Computed values

r2SCAN with HSE06 band edges run on monoclinic HfO₂ (P2₁/c, No. 14), substitutional Zr impurity at the Hf site (Zr_Hf) (remark: a charge may not be stable; a further charge may be stable) finished: lowest thermodynamically stable charge state = -2 e
B2GP-PLYP-D3(BJ)//ωB97X-D3(BJ) run on gaseous SiMe(vinyl), name: methyl(vinyl)silicon (remark: not checked against measurements) finished: vertical ionisation energy (VIE) = 8.08 eV, adiabatic IE = 7.59 eV, vertical electron affinity (VEA) = 0.47 eV, AEA = 0.68 eV, first VDE of the corresponding monoanion = 0.79 eV
r2SCAN-D4//ωB97X-D3(BJ) run on reactant complex of the gas-phase reaction Si(CH3)3(NHSi(CH3)3) + HOSiH2OSiH2OH → Si(CH3)3(OSiH2OSiH2OH) + Si(CH3)3(NH2), singlet; second reactant: a molecular model of a pair of neighbouring silanols; surface modeled: silica (remark: not checked against measurements) finished: H(298 K) − ΣH(free reactants, 298 K) = -48.5 kJ mol⁻¹
RPBE ΔSCF on r2SCAN+rVV10 geometries run on pristine Mo(110), N atom (bonded to 2 C and Si, and to Mo of the surface) of intact adsorbed SiH3(NiPr2), adsorbate coverage of 0.89 per nm² (remark: not checked against measurements; at best metastable, as a reacted form is lower) finished: N 1s binding energy shift relative to N bonded to 2 C and Si in gas-phase SiH₃(NiPr₂), with the work function of the adsorbate-free surface added = -0.49 eV
r2SCAN on HSE06 geometries run on beta-Ga₂O₃ (C2/m, No. 12), substitutional C impurity at the O site (C_O), charge +1, spin 1/2, on the O site with 3 Ga at a mean 1.87 Å, about Cs symmetry, nucleus: O with 4 Ga at 1.91 to 2.07 Å, 2.73 Å from the atom with the most spin, mean of 2 alike (remark: this charge is never the stable one; in a test radical the isotropic part was over 25% off the all-electron value) finished: isotropic hyperfine interaction with the oxygen-17 nucleus = -9.53 MHz, anisotropic ¹⁷O hyperfine coupling constant b (A∥ = a + 2b) = -5.30 MHz
harmonic transition-state theory on optB88-vdW//rev-vdW-DF2 run on dissociation of adsorbed AlHI₂ into adsorbed AlHI and I on the Al/Sc-terminated Al₃Sc(111) surface (remark: the same calculation in rev-vdW-DF2 missed its lab check on barriers) finished: log10 of the forward rate constant in s⁻¹ at 200 °C = 11.2, log10 of the forward rate constant in s⁻¹ at 300 °C = 11.4, log10 of the forward rate constant in s⁻¹ at 400 °C = 11.6, log10(k_rev/s⁻¹) at 300 °C, per site at unit coverages = 10.2, log10 of the reactive uptake coefficient per gas-surface collision at T = 300 °C = 0.0
ωB97M-V//ωB97X-D3(BJ) run on F-loss channel forming Si(OH)⁻ in DEA to gaseous SiF(OH) (remark: not checked against measurements) finished: thermodynamic threshold (T = 0 K) = 6.28 eV
PBE0-D3(BJ) run on gas-phase reaction SiF3(Me-amd) → SiF2(Me-amd) + F, Me-amd: N,N'-dimethylacetamidinato finished: Si-L bond length in the reactant (L = leaving ligand, bound through F) = 1.618 Å, Σ(Wiberg-Mayer bond orders) to the leaving ligand = 0.60, relaxed force constant of the breaking bond = 447 N/m, Bader charge of the leaving ligand in the reactant = -0.86 e, De (frozen fragment geometries) = 684 kJ mol⁻¹
HSE06//r2SCAN+rVV10 run on initially clean Si(100)-p(2×2) with buckled dimers after adsorption of 10.2 H atoms per nm², removal of one surface atom as SiH4(g), A = 1.18 nm² per surface cell (remark: not checked against measurements; a rebuilt layer, which a real surface needn't reach; an upper bound) finished: E_removal (easiest site found, any ligands from the surface) = 3.58 eV
r²SCAN run on Ni vacancy on Ni-terminated δ-Ni2Si(100), bulk-terminated, minimum-surface-energy termination (remark: not checked against measurements; a lower path may exist) finished: attempt frequency ν0 (Vineyard) across [010] = 210 THz, absolute value of the imaginary vibrational frequency at the transition state, across [010] = 2.2 THz
r2SCAN ΔSCF on r2SCAN+rVV10 geometries run on α-cristobalite SiO₂ (101) with silanol number αOH = 4.9 nm⁻² (single silanols), O atom (in C4H12NO3Si; bonded to H and O; accepting 2 H bonds from O, donating an H bond to O) of the adsorbed product of the step O-SiMe2(NMe2)* + O3 → O-SiMe2(NMeCH2-OOOH)* (earlier: SiMe2(NMe2)2 binds at O-H and loses NMe2 as HNMe2), adsorbate coverage of 0.61 per nm² (remark: not checked against measurements; the product may have lower forms) finished: oxygen 1s binding energy shift excluding final-state relaxation (measured from O bonded to one neighbouring O in O₃ vapour) = -0.62 eV
HSE run on zinc-blende BP (F-43m), Ta on B's site finished: most positive thermodynamically stable charge state = 2 e, lowest thermodynamically stable charge state = 0.00 e
r2SCAN+rVV10 run on otherwise chlorine-terminated Ge(001) 2x1 surface, reaction SiH3CH3(g) → SiH2CH3* + H* (dissociative adsorption) at the two atoms of one dimer (bare Ge and bare Ge), lateral cell area of 2.56 nm² finished: difference in zero-point energy between the transition state and the adsorbed state = -0.06 eV, ZPE correction to the apparent activation barrier, measured from the separated reactants = -0.01 eV, ZPE(adsorbed state before reaction) − ZPE(separated reactants) = 0.04 eV, ZPE(product) − ZPE(separated reactants) = 0.05 eV
r2SCAN-D4/SMD//B3LYP-D4 run on the aqueous cleavage of the Y-O bond of Y(OH)2(H2O)-OSi(OH)3 (a cluster model of a silicate of Y) by H2O2 (keeping its O-O bond), 3 further explicit waters, etchant at 1 mol/L, an alternative to the lowest path found, a path on which the metal first binds the new group (remark: this method missed its lab check; the metal has fewer neighbors than in many solids, so may react far more easily than its film; the metal may hold too few waters; ωB97M-V's barriers on metals are below measured ones; forms with a further bridge, which can be much lower, were left out) finished: Gibbs free energy barrier at 25 °C (largest rise from the reactants or any preceding minimum) = 53.4 kJ mol⁻¹
r2SCAN-D4//ωB97X-D3(BJ) run on gas-phase dissociative ionization e⁻ + ZnMe2(NH3) → ZnMe(NH3) + CH3⁺ + 2 e⁻ (remark: not checked against measurements) finished: thermodynamic threshold (T = 0 K) = 13.10 eV
HSE06 on r2SCAN geometries run on a-InGaZnO₄ (low density, 5.53 g/cc), Zn atom (bonded to 4 O; 3.74 Å from the defect) at interstitial H (charge -1; as a hydroxyl; nearest metals Ga at 2.3 Å, Zn at 2.4 Å, Zn at 2.7 Å, Ga at 2.8 Å and In at 2.9 Å) (remark: such values missed their lab check; a learned potential made the glass; metals trap two of the electrons, and in HSE06 such forms are almost never as stable as charge +1) finished: ⁶⁷Zn quadrupolar coupling constant C_Q = 24.2 MHz
RPBE run on the Si-rich antiphase boundary on (1 1 1) with displacement vector 1/2[1 0 0] in fluorite CoSi2 (remark: not checked against measurements) finished: antiphase boundary (APB) energy in equilibrium with elemental Si = 0.510 J/m2
r2SCAN+rVV10 run on HfO₂:Ni (3.12 cat%) in the monoclinic P21/c phase with compensating V_O on 1.56% of sites, unstressed, disorder represented by a single Hf₃₁NiO₆₃ quasirandom cell finished: effective CN of Ni = 5.2, d_mean(Ni), bond length = 2.083 Å, effective CN of Hf = 6.7, d_mean(Hf), bond length = 2.122 Å, effective CN of O = 3.4, d_mean(O), bond length = 2.122 Å
r2SCAN+rVV10//rev-vdW-DF2 run on MoH/Mo₅Si₃(110) (Si-terminated) (remark: the same calculation in rev-vdW-DF2 missed its lab check) finished: formation energy with respect to solid Mo and gas-phase H₂ = 0.93 eV
r2SCAN+rVV10 run on organosilicate glass (SiCOH) with one methyl group to each Si (modelled as Si22C22O33H66), reaction Si-CH3 + HF → Si-F + CH4 of one molecule with one Si-CH3 bond, at one 1.85 Å bond picked for a low product, with the attacked Si bonded to 3 O and 1 C, and the leaving C to 3 H and 1 Si at angles of 110°, 110° and 113° to the bond, before the molecule comes (remark: the glass is a bond-switching model) finished: Bader charge on the attacked Si atom = 3.15 e, Bader charge on the leaving C atom = -0.75 e
r²SCAN run on an extra Zn atom in densified amorphous SiO2, charge +1, Fermi level at mid-gap, mean over cells' lowest sites (remark: not checked against measurements; the glass is a bond-switching model) finished: formation energy in the Zn-rich limit (bulk Zn reference) = 2.15 eV, solution energy with a gas-phase Zn atom as reference = 0.67 eV
r2SCAN+rVV10 on rescaled r2SCAN geometries run on Rh (Fm3̄m, No. 225), B hopping between interstitial positions (remark: the same calculation in r2SCAN missed its lab check on diffusivities) finished: activation barrier for 3D migration neglecting zero-point vibrational energy = 2.24 eV, ZPE-corrected 3D migration barrier (ZPE from r2SCAN) = 2.21 eV
HSE06 + Boltzmann transport with a constant mean free path run on Y₃Tl₅ (Cmcm, No. 63), structure optimized with r2SCAN, axes chosen so that c > a > b (remark: the same calculation in r2SCAN missed its lab check; a component's sign depends on the scattering that is assumed) finished: ordinary RH (B ∥ a, B → 0, 295 K) = 1.58 ×10⁻¹⁰ m³/C, low-field ordinary Hall constant at 295 K for a field applied along the b direction (positive if hole-like) = -5.93 ×10⁻¹⁰ m³/C, 295 K low-field ordinary Hall coefficient (B along c, electrons negative, holes positive) = -4.14 ×10⁻¹⁰ m³/C, direction-averaged initial slope dρ_H/dB of the ordinary Hall resistivity at 295 K (negative if electron-like) = -2.83 ×10⁻¹⁰ m³/C
HSE run on single hydrogen atom at an oxygen vacancy site in amorphous In-Ga-Zn oxide, cation ratio In:Ga:Zn = 1:1:2, average for 3 sites, each surrounded by 1 In and 2 Zn, Fermi energy at the conduction band edge, chemical potentials set by ½O₂ and ½H₂ (remark: a learned potential made the glass; not checked against measurements) finished: formation energy of the defect in the +1 charge state = 2.81 eV
PBE0-D3(BJ)//ωB97X-D3(BJ) run on process SiF₂(NiPr₂)(g) + e⁻ → SiF(NiPr₂)(g) + F⁺(g) + 2e⁻ (remark: not checked against measurements) finished: thermodynamic threshold (T = 0 K) = 21.94 eV
rev-vdW-DF2//r2SCAN+rVV10 run on bare Cu(111) surface, reaction [C2H3O2]* + HfI4 → I* + [C2H3O2]HfI3* at a full inhibitor layer of acetic acid (bound by AcOH → C2H3O2* + ½ H2; 6.7 per nm²), less one molecule per cell,, slab cell with a surface area of 1.48 nm² (remark: not checked against measurements; the top may be a constrained point on the way into the layer) finished: apparent barrier (transition state vs. separated reactants) = 0.24 eV
scalar-relativistic r2SCAN run on pair of neutral H and Ta atoms in vacuum, lowest-energy electronic solution found, interaction potential in units of the bare nucleus–nucleus Coulomb energy (remark: not checked against measurements) finished: screening function χ at an internuclear separation of 0.3 Å = 0.140, screening function χ at an internuclear separation of 0.35 Å = 0.112, screening function χ at an internuclear separation of 0.4 Å = 0.0910
ωB97M(2)//PBE0-D3(BJ) run on gas-phase reaction Zr(iBu)4 → ZrH(iBu)3 + Me2C=CH2 (remark: not checked against measurements; the saddle lies below the separated products) finished: one-step enthalpy of the transition state relative to the reactants at 298 K = 95.8 kJ mol⁻¹
GGA-PBEsol run on perovskite modification of SrTiO₃, (110) film at -1% biaxial strain, space group Cm, pseudocubic axes a ≤ b, single domain at 0 K and fixed strain (remark: the same calculation in r2SCAN+rVV10 missed its lab check; functionals disagree on whether it's polar; seems to include a switch that may be irreversible; the cell is polar, so this may be a frozen ferroelectric's response; its symmetry isn't settled; omits the quantum motion that keeps real SrTiO3 non-polar) finished: secant permittivity along the film normal between ±1 MV/cm = 270, polarisation response to a 1 MV/cm field normal to the film, in the less polarisable sense = 11.86 μC/cm², electrostatic energy density stored at 1 MV/cm in the dielectrically stiffer direction along the film normal = 4.71 J/cm³
harmonic transition-state theory on optB88-vdW//rev-vdW-DF2 run on the reaction SiH3N(CH3)2* → N(CH3)2* + SiH3* on Co/Si-terminated CoSi(100) (remark: the same calculation in rev-vdW-DF2 missed its lab check on barriers; it probably has a faster way to split) finished: log10 of the forward rate constant in s⁻¹ at 200 °C = 2.2, log10 of the forward rate constant in s⁻¹ at 300 °C = 4.1, log10 of the forward rate constant in s⁻¹ at 400 °C = 5.4, log10(k_rev/s⁻¹) at 300 °C, per site at unit coverages = 4.5, log10 of the reactive uptake coefficient per gas-surface collision at T = 300 °C = 0.0
ωB97X-D3(BJ) run on gaseous Cr(OH)2, name: dihydroxochromium finished: Hirshfeld charge of the chromium atom = 0.59 e, Hirshfeld (stockholder) charge on each hydroxo group = -0.30 e, Hirshfeld ρs(Cr) = 3.90, Hirshfeld Nα − Nβ for each hydroxo ligand = 0.05
HISS + transition-state theory with a kT/h prefactor run on a regular Si-O bond near the interface of HfO2/SiO2 on Si0.75Ge0.25(001) strained to Si, 0.5 Å into the amorphous SiO2 from interface 1, the upper (001) face of Si0.75Ge0.25 against SiO2, total charge 0, reaction: Si-O + H2 → Si-H + H-O (remark: one path at one site in one model; may include a change elsewhere in the stack; not checked against measurements) finished: common logarithm of the zero-point-corrected back-reaction rate in s⁻¹ at 125 °C = -0.7, common logarithm of the zero-point-corrected back-reaction rate in s⁻¹ at 400 °C = 5.1